Calculated properties

InGaZnO4 in the amorphous phase, Ga atom (with a share of the trapped electrons; neighbours O at 1.91, 1.98 and 1.98 Å; nearest metal Ga at 2.54 Å; 1.79 Å from the defect) at an O vacancy holding one H (charge -1; as H on metal; the missing O was bonded to 1 In and 2 Ga; nearest metals Ga at 1.7 Å, Ga at 1.8 Å, In at 2.4 Å, Zn at 2.8 Å and Zn at 3.2 Å) by r²SCAN (remark: such values missed their lab check; a learned potential made the glass; metals trap two of the electrons, and in HSE06 such forms are almost never as stable as charge +1) → quadrupole coupling C_Q of ⁷¹Ga -27.7 MHz, field-gradient asymmetry η 0.39
wurtzite AlN, nearest-neighbor Si_Al–Ti_Al pair, charge +1, spin 1/2, about C1 symmetry, nucleus: Al with 4 N at 1.87 to 1.95 Å, 3.17 Å from the atom with the most spin by HSE06 (remark: the sign means little, as η is near 1) → quadrupole coupling eQVzz/h of ²⁷Al 4.20 MHz, field-gradient asymmetry η 0.95
N vacancy in the near-interface region of Si3N4 on polar-face Al0.25Ga0.75N, Al0.25Ga0.75N side of interface 2, the N-face (000-1) of Al0.25Ga0.75N facing Si3N4, 5.9 Å in, 2 Al and 2 Ga neighbours by HSE06 (remark: one site in one model) → net spin moment (charge state +1) 0.00 μB, shortest distance across the vacancy, Ga-Ga (charge state +1) 3.04 Å
bare anatase TiO2(101), C atom (bonded to 3 H and C) of intact adsorbed EtOH, coverage 0.86 per nm² by r²SCAN ΔSCF on r²SCAN+rVV10 geometries (remark: not checked against measurements) → core-level C 1s binding-energy shift (relative to C bonded to 3 H and C in gaseous EtOH) -0.32 eV, initial-state part of the C 1s shift (relative to C bonded to 3 H and C in gaseous EtOH) 0.85 eV, final-state (screening) part of the C 1s shift (relative to C bonded to 3 H and C in gaseous EtOH) -1.17 eV
amorphous phase of In-Ga-Zn-O with 2:1:2 cation stoichiometry, O atom (of a hydroxyl; neighbours Zn at 2.03 Å (which has 5 O), Zn at 2.20 Å (4 O), In at 2.28 Å (5 O); H at 0.968 Å; 0.97 Å from the defect) at interstitial H (charge +1; as a hydroxyl; nearest metals Zn at 2.5 Å, Zn at 2.6 Å, In at 2.8 Å, In at 2.8 Å and In at 3.2 Å), 1 eV broadening applied, energy calibrant: measured ZnO peak by r²SCAN with a full core hole (remark: such values missed their lab check; a learned potential made the glass; includes a lasting rearrangement of the glass) → onset of the O K-edge absorption (where the cross-section reaches 0.25 Mb) 533.14 eV, centroid of the O K-edge absorption (over 528 to 548 eV) 539.29 eV, peak energy of the O K-edge absorption (1st of 3 peaks) 535.7 eV, peak energy of the O K-edge absorption (2nd of 3 peaks) 538.3 eV, peak energy of the O K-edge absorption (3rd of 3 peaks) 545.0 eV
CH3NCH* → CH3NC* + H* on Ni(111) by rev-vdW-DF2 → C-H distance in the transition state (breaking bond) 1.55 Å, magnitude of the transition state's imaginary frequency (rigid slab) 724 cm-1, net Bader charge on the adsorbate in the transition state -0.41 e, zero-point correction to the forward barrier -0.16 eV
In-Zn-O in the amorphous phase (In:Zn at. ratio 1:5), O atom (bonded to 4 Zn at 1.86 to 2.03 Å), quenched sample no. 4, free of defects by HSE06 on r²SCAN geometries (remark: such values missed their lab check; a learned potential made the glass) → quadrupole coupling C_Q of ¹⁷O -2.73 MHz
hydroxyl-covered monoclinic HfO2(-111) with OH densities of 2.3 nm⁻² (terminal) and 2.3 nm⁻² (bridging), surface Hf atom (bonded to 6 O, and to O of the adsorbate; 1.6 Å below the adsorbate-free surface's top heavy atom) beside the adsorbed product of the step O-Sn(NMe2)3* + H2O → O-Sn(NMe2)2(OH)* + HNMe2 (earlier: Sn(NMe2)4 binds at O-H and loses NMe2 as HNMe2), coverage 0.76 × 10¹⁴ cm⁻² by r²SCAN ΔSCF on r²SCAN+rVV10 geometries (remark: its lab check passed, but had no case like this; the product may have lower forms; less sure for a transition metal in a compound) → core-level Hf 4f7/2 binding-energy shift (relative to the substrate's own line) 0.19 eV, initial-state part of the Hf 4f7/2 shift (relative to the substrate's own line) 0.06 eV, final-state (screening) part of the Hf 4f7/2 shift (relative to the substrate's own line) 0.13 eV
bare wurtzite ZnO(10-10) surface, C atom (in C4H13N2Si; bonded to 3 H and N; one of 4 alike) of the adsorbed product of the step SiH(NMe2)3 → SiH(NMe2)2* + NMe2*, coverage 0.75 × 10¹⁴ cm⁻² by r²SCAN ΔSCF on r²SCAN+rVV10 geometries (remark: not checked against measurements; the product may have lower forms) → core-level C 1s binding-energy shift (relative to C bonded to 3 H and N in gaseous SiH(NMe2)3) 0.67 eV, initial-state part of the C 1s shift (relative to C bonded to 3 H and N in gaseous SiH(NMe2)3) 1.50 eV, final-state (screening) part of the C 1s shift (relative to C bonded to 3 H and N in gaseous SiH(NMe2)3) -0.83 eV
Al(C2H5)3(ads) → Al(C2H5)2(ads) + C2H5(ads) on θ-CuAl2(001) (Al termination, C2H5 precoverage 6.2 nm⁻²), cell cross-section 1.46 nm^2 by optB88-vdW//rev-vdW-DF2 (remark: the same calculation in rev-vdW-DF2 missed its lab check on clean surfaces' barriers; the layer has a lower arrangement that the search missed; the surface itself rearranges; the layer rearranges into a higher form than its reference, and a lower one may exist) → energy of the transition state relative to the gas-phase reactant 1.61 eV
SiC [P63mc, No. 186], wurtzite, (10-10)[-12-10] shear, all other stress components relaxed by r²SCAN (remark: this method missed its lab check) → ideal shear strength (first peak of the true stress) 40.0 GPa, ratio of the ideal strength to the shear modulus 0.186
F-43m CdTe containing 4.5×10²⁰ cm⁻³ of Na_Cd defects (3.12% of Cd sites), periodically arranged neutral impurities, cell dimensions from r2SCAN+rVV10 for the undoped crystal, no spin-orbit interaction by TASK on r²SCAN geometries (remark: not checked against measurements) → Fermi level below the valence band edge (undoped host with as many holes in rigid bands) 0.127 eV, density of states at the Fermi level (undoped host with as many holes in rigid bands) 5.4e+21 per eV per cm³
Ga-Zn-O in the amorphous phase (Ga:Zn at. ratio 1:5), O atom (bonded to 1 Ga and 3 Zn; 3.80 Å from the defect) at an O vacancy (charge 0; the missing O was bonded to 1 Ga and 3 Zn; nearest metals Ga at 1.6 Å, Zn at 1.7 Å, Zn at 2.6 Å, Zn at 2.8 Å and Ga at 3.2 Å) by LAK on r²SCAN geometries (remark: such values missed their lab check; a learned potential made the glass) → quadrupole coupling C_Q of ¹⁷O -2.75 MHz
pristine p(2×2)-reconstructed Ge(100) with buckled dimers, surface Ge atom (bonded to 3 Ge, and to Si of the adsorbate; 0.3 Å below the adsorbate-free surface's top heavy atom; one of 3 alike) beside the adsorbed product of the step SiCl3* → SiCl2* + Cl* (earlier: Si2Cl6 dissociates at its bond to SiCl3; SiCl3 = trichlorosilyl), coverage 0.78 × 10¹⁴ cm⁻² by r²SCAN on r²SCAN+rVV10 geometries (remark: the product may have lower forms) → Bader charge of Ge (ground state) -0.04 e, Bader charge of Ge (with the core hole, counting its charge) -0.42 e, range of the initial-state Ge 3d5/2 shifts over the like atoms (highest less lowest) 0.12 eV
the reaction H2O2* → OOH* + H* on Rh(111) precovered with 3.0 PF3 per nm², 1.01 nm² cell by RPBE//rev-vdW-DF2 (remark: not checked against measurements; an adsorbed state may be short-lived) → reaction energy (each species adsorbed separately) -0.03 eV
Ti2N [P42/mnm, No. 136], point defect Ar_i, ground-state site, source gas: Ar by r²SCAN+rVV10 on rescaled r²SCAN geometries (remark: not checked against measurements) → solution energy (without zero-point energy) 7.86 eV, solution energy (with zero-point energy from r2SCAN) 7.91 eV
F/Al(100) at a coverage of 3.1 atoms/nm², recoil ejection of F from the surface, PKA: outermost F with 1 F–Al bond to the surface, direction: outward normal, cell: 1.27 nm², temperature: 0 K by r²SCAN molecular dynamics (remark: this method missed its lab check on differences between elements' cohesive energies) → threshold recoil energy 8.03 eV, ratio of the threshold recoil energy to the frozen-atom removal energy 1.14
amorphous GeSe, reaction Ge-Se + NH3 → Ge-NH2 + H-Se of one molecule with one Ge-Se bond, at one 2.4 Å bond picked as typical, with the attacked Ge bonded to 2 Se and 2 Ge, and the leaving Se to 2 Ge at an angle of 94° to the bond by PBE0-D3(BJ) on r²SCAN+rVV10 geometries (remark: a learned potential made the glass) → computed gap of the cell at Γ (before the molecule comes) 1.92 eV, computed gap of the cell at Γ (with the molecule beside it, before it reacts) 1.83 eV, computed gap of the cell at Γ (in the product) 1.81 eV
Si–Si bond cleavage in the SiGe cluster model SiF3-Si(SiH3)(GeH3)2 by OH⁻ in aqueous solution, associative pathway, 3 additional explicit waters, etchant concentration 1 mol/L by r²SCAN-D4/SMD//B3LYP-D4 (remark: this method missed its lab check; no saddle was found, so a constrained structure stands in for it) → Gibbs energy of the first transition state relative to the separated reactants (Si-O forms and H transfer, 25 °C) 34.9 kJ/mol
added oxygen atom in amorphous Ni55W45, one cell, deepest site, nearby atoms: W (2.02, 2.07, 2.09, 2.12, 2.20 Å) by r²SCAN (remark: a learned potential made the glass) → Bader charge of O -1.28 e, rough partial volume of O 6.5 Å³, largest displacement of a host atom (one of W) 0.49 Å
monoclinic ZrO2 [P21/c, No. 14], nearest-neighbor Si_Zr–Ta_Zr pair, charge -1, C1 symmetry, atom: the defect's Si, with 3 O as neighbours by RPBE at r²SCAN's lattice → single-atom (Einstein) wavenumber (stiffest axis, with all other atoms held) 421 cm-1
As dangling bond with one As, one Ga and one In back-bond near the Al2O3/As-terminated In0.5Ga0.5As(001) interface, 1.4 Å into the In0.5Ga0.5As from interface 2, the lower As-terminated (001) face of In0.5Ga0.5As against Al2O3, total charge 0, reaction: As-H → H in one of that atom's back bonds by r²SCAN (remark: one path at one site in one model; the bonds that change differ from those named; the reactants have a lower arrangement; not checked against measurements) → energy of the initial state relative to the neutral passivated site alone 0.31 eV
gas-phase dissociation Hf(MeCp)Me → Hf(MeCp) + CH3 by CCSD(T)//ωB97X-D3(BJ) (remark: not checked against measurements; spin-contaminated) → bond dissociation energy at 0 K 2.93 eV
the reaction Ru(acac)2(CO)2* → Ru(CH3C(O)CC(CH3)O)(acac)(CO)2* + H* on Al-terminated RuAl(100) precovered with 4.3 C2H5 per nm², 1.61 nm² cell, acac: acetylacetonate by harmonic transition-state theory on r²SCAN+rVV10//rev-vdW-DF2 (remark: the same calculation in rev-vdW-DF2 missed its lab check on clean surfaces' barriers; any barrier to entering the layer is left out; may be too fast, as any rise to the separated fragments isn't counted) → log10 of the reaction probability per collision from the gas (300 °C, if the layer doesn't block it) 0.0
low quartz (SiO2), nearest-neighbor F_O–Sn_Si pair, N↑ − N↓ equivalent to 1 μB at q = 0 and 0 μB at q = -1, higher-lying local minimum at q = -1 by r²SCAN (remark: it has rearranged away from the named sites; such values missed their lab check) → relaxation energy (charge 0, from the geometry of charge -1) 1.20 eV, Huang Rhys factor (charge 0, from the geometry of charge -1) 62, effective phonon energy (charge 0, along the 0/-1 configuration coordinate) 15 meV, relaxation energy (charge -1, from the geometry of charge 0) 1.34 eV, Huang Rhys factor (charge -1, from the geometry of charge 0) 56, effective phonon energy (charge -1, along the 0/-1 configuration coordinate) 19 meV
monoclinic HfO2(010) between Mo(110) electrodes, O atom (bonded to 4 Hf at 2.10 to 2.33 Å; 2.4 Å from the defect's centre; 4.1 Å into the monoclinic HfO2(010) from the electrode's outer plane) at H on O's site (1.8 Å into the monoclinic HfO2(010) from the electrode's outer plane) in a stack by r²SCAN ΔSCF (remark: atoms' shifts narrowly missed their lab check; one small model of the interface; atoms move off their sites; the oxide's binding energies are probably too high) → core-level O 1s binding energy (from the Fermi level, calibrated to one measured line) 531.18 eV
Cu at the Σ5 (001) twist grain boundary in bcc Mo, substituting for Mo, 1.01 solute atoms per nm² by r²SCAN → shortest Cu-Mo distance 2.53 Å, Bader charge of the Cu solute -0.55 e, expansion normal to the boundary, relative to the clean one -0.03 Å
Si2CN4 [Aea2, No. 41], point defect Ta_Si by r²SCAN (remark: the spin is unsure) → local moment on the Ta atom (charge -2, in its PAW sphere) 0.71 μB
hydrolytic cleavage of the silicon–oxygen bond of the SiO2 model compound Si(OSiH3)F2-OSiH3 by H2O in an aqueous medium, neat H₂O, associative path, 6 added explicit H₂O by LC-ωPBE-D3(BJ)/SMD//B3LYP-D4 (remark: this method missed its lab check; in ωB97M-V/SMD it lies below a neighboring minimum, so is no barrier from that side) → Gibbs energy of the second transition state relative to the separated reactants (2 H transfers, 25 °C) 19.8 kJ/mol
sapphire (Al2O3), nearest-neighbor C_O–Cu_i pair, lowest-energy configuration for each charge state by HSE06 (remark: not checked against measurements) → lowest principal value of the elastic dipole (positive if it expands the crystal) (charge -1, Fermi level at the valence band top) 27.5 eV, middle principal value of the elastic dipole (positive if it expands the crystal) (charge -1, Fermi level at the valence band top) 28.7 eV, highest principal value of the elastic dipole (positive if it expands the crystal) (charge -1, Fermi level at the valence band top) 32.1 eV
rock salt ZnO with In on 12.5% of the cation sites and compensating vacancies on 6.25% of the cation sites, stress-free, one quasi-random Zn39In6O48 cell by LDA (remark: the same calculation in r2SCAN+rVV10 missed its lab check) → energy relative to the wurtzite phase 92.5 meV per formula unit
TS2 of Si-N scission by H3PO4(aq) (silicon nitride modeled as the cluster SiF3-NHSiH3), 2 further explicit waters, etchant at 1 mol/L, associative path; at this point: H transfer by B3LYP-D4/C-PCM → Si-N distance (bond to the leaving group) 1.781 Å, magnitude of the imaginary frequency 697 cm-1